Calculated properties

HSE06 ΔSCF gives an As atom (bonded to 1 S at 2.39 Å, 1 Ga at 2.60 Å and 1 In at 2.69 Å; bonded to the added S; 0.9 Å into the In0.5Ga0.5As from the interface) at an As dangling bond (backed by one As, one Ga and one In) with S in place of the As (charge 0; 1.3 Å into the In0.5Ga0.5As from the interface) in a stack of Al2O3 on In0.5Ga0.5As(001) with As termination (remark: atoms' shifts narrowly missed their lab check; one small model of the interface; the alloy is an ordered stand-in) a core-level As 3d binding-energy shift (relative to the same atom without the defect) of 0.38 eV.